Calculated properties

According to RPBE on r2SCAN+rVV10 geometries, a shorted FeCAP made of (001)-oriented Pca21 Hf0.5Zr0.5O2 and W(110) electrodes (8 cation planes thick, ordered alloy, epitaxially strained bcc W, ideally abrupt interfaces, single polar domain, polarization with cubic fluorite as zero, directed toward the top, extra O atom between bottom-counted cation planes 3 and 4, one per 79 Å², neutral) (remark: not checked against measurements) has an incorporation energy of the added O relative to O2 at 0 K, uncorrected of 1.91 eV. At the PBEsol with a finer k-mesh on r2SCAN+rVV10 geometries level, a shorted FeCAP made of (001)-oriented Pca21 Hf0.5Zr0.5O2 and Mo(110) electrodes (8 cation planes thick, ordered alloy, epitaxially strained bcc Mo, ideally abrupt interfaces, single polar domain, polarization with cubic fluorite as zero, directed toward the top, extra O atom between bottom-counted cation planes 6 and 7, one per 79 Å², neutral) (remark: not checked against measurements; includes a change in the film far from the defect) shows an incorporation energy of the added O relative to O2 at 0 K, uncorrected of -1.73 eV. According to r2SCAN+rVV10, a shorted FeCAP made of (111)-oriented Pca21 Hf0.5Zr0.5O2 and Ru(0001) electrodes (6 cation planes thick, ordered alloy, hcp Ru strained to fit the film, abrupt single-domain model, polarization counted from cubic fluorite, polarized from bottom to top, with one added O atom just under cation plane 3 from the bottom (by its place in the cubic fluorite), one per 45 Å², neutral cell) (remark: not checked against measurements; the defect may be spread over several sites; includes a change in the film far from the defect; includes a slide or shear of the stack; includes the electrode's rearranging) has an incorporation energy of the added O relative to O2 at 0 K, uncorrected of -1.86 eV.